Q: What does RPBE//r2SCAN+rVV10 give for the reaction O-H* + O-Fe(C5H5)* → (O)2Fe* + CpH (later ligand exchange; following O-H* + FeCp2 → O-Fe(C5H5)* + CpH; the grafted Fe is bonded to one O and one OH of the surface) on amorphous SiO<sub>2</sub> with an areal OH density of 4.1 groups/nm² (1.45 nm² cell) (remark: not checked against measurements; may be largely strain; one patch of a glass that a learned potential made; the path was followed in a higher electronic state)?
A: The reaction energy (to the adsorbed products, before desorption) is 0.21 eV and the desorption energy of the gaseous product is 0.46 eV.

Task: estimate the optB88-vdW//rev-vdW-DF2 result for the reaction N2H4* → NH2NH* + H* on Mo(321) precovered with 1.8 acac per nm² (1.67 nm² cell, acac: acetylacetonate) (remark: not checked against measurements; the layer has a lower arrangement that the search missed).
Answer: reaction energy (each species adsorbed separately) -1.11 eV

Task: estimate the RPBE//rev-vdW-DF2 result for decomposition of Si<sub>3</sub>H<sub>8</sub>* to SiH<sub>3</sub>SiH<sub>2</sub>SiH<sub>2</sub>* + H* on Ni/Si-terminated NiSi(111) preloaded with 1.9 (EtCp)/nm² (1.54 nm² cell) (remark: not checked against measurements).
Answer: reaction energy (each species adsorbed separately) -1.46 eV

Task: estimate the optB88-vdW//rev-vdW-DF2 result for the reaction Al(CH3CH(CH2)CH3)* → Al* + CH3CH(CH2)CH3* on Al/Cu-terminated θ-CuAl2(101) (remark: this method puts whole depositions too far uphill).
Answer: reaction energy (each species adsorbed separately) 0.06 eV

Q: What does RPBE//rev-vdW-DF2 give for the reaction W(C6H6)* → W(cyclo[CCHCHCHCHCH])* + H* on W(110) (remark: this method puts whole depositions too far uphill; an adsorbate's ring lies on the surface, and has nearly left its metal)?
A: The reaction energy (each species adsorbed separately) is -0.56 eV.

Q: What does rev-vdW-DF2//r2SCAN+rVV10 give for the reaction SiH3* → SiH2* + H* (decomposition of an adsorbed fragment; the group's H moves to a surface Al atom that is two bonds from its site, and its Si atom bonds to a surface As atom that is three or more bonds from its site) at two bonded surface atoms (Al-SiH3 and As-H) on (110) surface of AlAs, otherwise clean (1.36 nm² cell) (remark: not checked against measurements)?
A: The reaction energy is 0.02 eV and the reaction energy (to the product, at the best site found) is -0.14 eV.

Q: What does r2SCAN+rVV10 give for the reaction P=O + H2 → P(H)-OH of one molecule with one P=O bond in borophosphosilicate glass (BPSG) with 3 B and 2 P atoms per 14 Si atoms (Si<sub>28</sub>B<sub>6</sub>P<sub>4</sub>O<sub>75</sub> cell) (at one 1.46 Å bond picked for a low transition state, with the attacked P bonded to O at 1.46, O at 1.55, O at 1.57 and O at 1.57 Å, and the double bond's O to 1 P) (remark: this method missed its lab check on reaction energies; the glass is a bond-switching model)?
A: The reaction energy (from the free gas and the empty glass, negative if favourable) is 1.03 eV.

Q: What does RPBE//rev-vdW-DF2 give for Ta(CH<sub>3</sub>O)<sub>4</sub>(NH<sub>3</sub>)(ads) → Ta(CH<sub>3</sub>O)<sub>4</sub>(NH<sub>2</sub>)(ads) + H(ads) on ε-TaN(10-11) (N termination) (remark: this method puts whole depositions too far uphill; a bond is so stretched that an adsorbate may be little more than its pieces)?
A: The reaction energy (each species adsorbed separately) is -0.60 eV.

Q: What does r2SCAN+rVV10//rev-vdW-DF2 give for Al(C2H5)2(Cp)* ⟶ Al(C2H5)(Cp)* + C<sub>2</sub>H<sub>5</sub>* on Al/Ru-terminated RuAl (110) (remark: this method puts whole depositions too far uphill; an adsorbate's ring lies on the surface, and has nearly left its metal; the slab's lower magnetic state isn't used)?
A: The reaction energy (each species adsorbed separately) is -0.30 eV.

Task: estimate the r2SCAN+rVV10//rev-vdW-DF2 result for AlF<sub>2</sub>(ads) → AlF(ads) + F(ads) on the Rh(100) surface (remark: this method puts whole depositions too far uphill).
Answer: reaction energy (each species adsorbed separately) 0.41 eV

Q: What does RPBE//rev-vdW-DF2 give for the reaction SiIOC(CH<sub>3</sub>)(CHC(CH<sub>3</sub>)(O))* → SiOC(CH<sub>3</sub>)(CHC(CH<sub>3</sub>)(O))* + I* on Sc/Si-terminated ScSi(010) (axes c < a < b) (remark: not checked against measurements)?
A: The reaction energy (each species adsorbed separately) is -1.06 eV.

Task: estimate the HSE06-D3(BJ)//r2SCAN+rVV10 with a ωB97M-V cluster correction result for the etch step (*Ge)(*Si)(*SiCl)GeCl + H(g) → (*Si)(*SiCl)GeHCl + *Ge• (H• breaking the Ge-Ge back bond) on chlorine-passivated Si<sub>0.5</sub>Ge<sub>0.5</sub>(100)-2×1 surface with a single Cl bonded to every dimer atom (at a site with one Ge that starts bonded to Cl at 2.16, Si at 2.40, Si at 2.47 and Ge at 2.44 Å, whose 2.44 Å bond breaks, 1.22 nm² cell) (remark: not checked against measurements; one random arrangement of the alloy).
Answer: reaction energy (from the separated reactants to the product) -0.89 eV

Task: estimate the rev-vdW-DF2 on r2SCAN+rVV10 geometries result for the reaction B-N + HBr → B-Br + H-N of one molecule with one B-N bond in H-containing amorphous SiBCN (8 at.% H, simulated as Si<sub>28</sub>B<sub>24</sub>N<sub>54</sub>C<sub>8</sub>H<sub>10</sub>) (at one 1.45 Å bond picked for a low transition state, with the attacked B bonded to 3 N, and the leaving N to 1 H and 2 B at angles of 104° and 118° to the bond) (remark: the same calculation in r2SCAN+rVV10 missed its lab check on reaction energies; the glass is a bond-switching model; this glass's gap and easiest reactions may be those of defects; the molecule splits at another bond first; the attacked bond doesn't fully break).
Answer: reaction energy (from the free gas and the empty glass, negative if favourable) -1.52 eV

Task: estimate the r2SCAN+rVV10//rev-vdW-DF2 result for surface decomposition of CNH<sub>2</sub>* to CNH* + H* on the Al termination of Ni<sub>2</sub>Al<sub>3</sub>(10-11) (remark: not checked against measurements).
Answer: reaction energy (each species adsorbed separately) 0.00 eV

Task: estimate the RPBE//r2SCAN+rVV10 result for the etch step (*N)(*O)2Si(NH2) + H2O(g) → (*O)2Si(NH2)(OH) + *NH (H2O breaking the Si-N back bond) on a-Si<sub>2</sub>N<sub>2</sub>O (1.7 NH<sub>2</sub> nm⁻², 3.4 OH nm⁻², 3.4 NH nm⁻²) (at the Si that starts bonded to O at 1.63, O at 1.64, N at 1.71 and N at 1.72 Å, whose 1.72 Å bond breaks, 1.18 nm² cell) (remark: not checked against measurements; its edge-sharing tetrahedra may be unusually reactive; one patch of a glass that a learned potential made; one site of one small amorphous model; the surface is metastable, as it has a lower form).
Answer: reaction energy (from the separated reactants to the product) 0.53 eV

Task: estimate the r2SCAN+rVV10 result for the reaction Sr-O + HCl → Sr-Cl + H-O of one molecule with one Sr-O bond in amorphous SrTiO3 (at one 2.48 Å bond picked as typical, with the attacked Sr bonded to 6 O, and the leaving O to 1 Ti and 3 Sr at angles of 99°, 110° and 149° to the bond) (remark: this method missed its lab check on reaction energies; a learned potential made the glass; other bonds change too; the search is unsure in glasses with a metal; the molecule falls apart with no barrier; the attacked bond doesn't fully break).
Answer: reaction energy (from the free gas and the empty glass, negative if favourable) -0.37 eV

Task: estimate the RPBE//r2SCAN+rVV10 result for the etch step ClF3(g) → Cl (on 1 Ti) + 3 F (each on 1 Ti) (ClF3 breaking its Cl-F bond) on clean TiN(100) slab (1.16 nm² cell) (remark: not checked against measurements).
Answer: reaction energy (from the separated reactants to the product) -11.83 eV

Q: What does r2SCAN+rVV10//rev-vdW-DF2 give for SiHCl<sub>3</sub>* → SiHCl<sub>2</sub>* + Cl* on the Si-terminated tetragonal WSi<sub>2</sub>(112) surface with 4.8 CH<sub>3</sub>/nm² preadsorbed (1.24 nm² cell) (remark: not checked against measurements; the surface itself rearranges; the layer rearranges into a higher form than its reference, and a lower one may exist)?
A: The reaction energy (each species adsorbed separately) is 0.40 eV.

Task: estimate the rev-vdW-DF2 result for scission of surface-bound Pt(CH<sub>3</sub>)(CO)<sub>2</sub> into surface-bound Pt(CH<sub>3</sub>)(CO) and CO on Pt(111) (remark: this method puts whole depositions too far uphill; a ligand is bound by another atom than usual).
Answer: reaction energy (each species adsorbed separately) -0.32 eV

Q: What does r2SCAN+rVV10//rev-vdW-DF2 give for the splitting of adsorbed MoBr<sub>4</sub> into adsorbed MoBr<sub>3</sub> and one bromine adatom on the silicon-terminated (10-11) plane of hexagonal MoSi<sub>2</sub> (remark: this method puts whole depositions too far uphill; the surface itself rearranges)?
A: The reaction energy (each species adsorbed separately) is -0.59 eV.

Q: What does RPBE//rev-vdW-DF2 give for the reaction Al(CH3CH(CH2)CH3)Br2* → AlBr2* + CH3CH(CH2)CH3* on Al-terminated D023-ZrAl3(110) (remark: this method puts whole depositions too far uphill)?
A: The reaction energy (each species adsorbed separately) is 0.05 eV.

Task: estimate the r2SCAN+rVV10//rev-vdW-DF2 result for the bond-breaking step HCOOH* → HCO* + OH* on Ir(211) with a pre-adsorbed (Cp) layer of 1.6 nm⁻² (1.82 nm² cell) (remark: not checked against measurements).
Answer: reaction energy (each species adsorbed separately) -0.92 eV

Task: estimate the rev-vdW-DF2 result for scission of surface-bound CH<sub>3</sub>N(C)CHCNC into surface-bound CH<sub>3</sub>N(C)CHC and CN on Co(0001) (remark: not checked against measurements).
Answer: reaction energy (each species adsorbed separately) -0.48 eV

Q: What does RPBE//r2SCAN+rVV10 give for the reaction O-H* + Zr(NEtMe)4 → O-Zr(NEtMe)3* + HNEtMe (first ligand exchange) on amorphous Ta<sub>2</sub>O<sub>5</sub> with an areal OH density of 4.7 groups/nm² (1.27 nm² cell) (remark: not checked against measurements; one patch of a glass that a learned potential made)?
A: The reaction energy (from the separated reactants to the separated products) is -0.88 eV, the reaction energy (from the separated reactants to the separated products, at the best site found) is -0.93 eV, the reaction energy (from the separated reactants to the adsorbed products, before desorption) is -0.66 eV and the desorption energy of the gaseous product is -0.21 eV.

Q: What does rev-vdW-DF2//r2SCAN+rVV10 give for the reaction GeH4(g) → GeH3* + H* (dissociative adsorption; GeH3 goes to the B atom and H to the Ge atom) at the two atoms of one dimer (bare Ge and bare B) on clean Ge(001)-2x1 (2.56 nm² cell) (remark: not checked against measurements; one fragment hasn't reached its own site; other bonds change too)?
A: The reaction energy (from the separated reactants to the product) is -1.09 eV.

Q: What does rev-vdW-DF2//r2SCAN+rVV10 give for the etch step *Pd + *Br → PdBr(g) (the Pd is an adatom, and takes Br from the terrace) on Pd(111) with 1.0×10¹⁴ cm⁻² Br adsorbed on the terrace (1.05 nm² cell) (remark: not checked against measurements; its electronic state is in doubt)?
A: The reaction energy (to the adsorbed products, before desorption) is 0.02 eV.

Task: estimate the optB88-vdW//rev-vdW-DF2 result for the bond scission of adsorbed CH<sub>2</sub>CHCH that gives C<sub>2</sub>H<sub>2</sub>* and CH<sub>2</sub>* on the Al-terminated (100) surface of NiAl (remark: not checked against measurements).
Answer: reaction energy (each species adsorbed separately) -0.44 eV

Q: What does ωB97M-V//r2SCAN+rVV10 give for the reaction O-H* + WF6 → O-WF5* + HF (first ligand exchange) on hydroxyl-terminated β-Ga<sub>2</sub>O<sub>3</sub>(010), 5.8 terminal OH and 5.8 bridging OH per nm² (1.37 nm² cell) (remark: not checked against measurements)?
A: The reaction energy (from the separated reactants to the separated products) is -0.56 eV, the reaction energy (from the separated reactants to the separated products, at the best site found) is -0.97 eV, the reaction energy (from the separated reactants to the adsorbed products, before desorption) is -0.95 eV and the desorption energy of the gaseous product is 0.39 eV.

Task: estimate the r2SCAN+rVV10//rev-vdW-DF2 result for the reaction SiH2I2* → SiHI2* + H* on Ru/Si-terminated CsCl-type RuSi(110) precovered with 5.1 I per nm² (0.97 nm² cell) (remark: not checked against measurements; the layer rearranges into a higher form than its reference, and a lower one may exist).
Answer: reaction energy (each species adsorbed separately) 0.04 eV

Q: What does optB88-vdW//rev-vdW-DF2 give for the dissociation of adsorbed HCOOH into adsorbed CHOH and O on CH<sub>3</sub>-precovered Ru(0001) (5.9 CH<sub>3</sub> per nm²) (1.02 nm² cell) (remark: not checked against measurements; an adsorbed state may be short-lived)?
A: The reaction energy (each species adsorbed separately) is -0.14 eV.

Q: What does rev-vdW-DF2 give for breakdown of CH<sub>2</sub>C already adsorbed on Al/Co-terminated CoAl(110) into CH<sub>2</sub>* and adsorbed C (remark: not checked against measurements)?
A: The reaction energy (each species adsorbed separately) is 0.55 eV.

Q: What does HSE06-D3(BJ)//r2SCAN+rVV10 give for the etch step SF4(g) → F (on 3 La) + SF3 (on 2 La and 1 O), with the surface's La-O formed (SF4 breaking its S-F bond) on bare hexagonal La2O3(0001) (1.20 nm² cell) (remark: not checked against measurements)?
A: The reaction energy (from the separated reactants to the product) is -1.89 eV.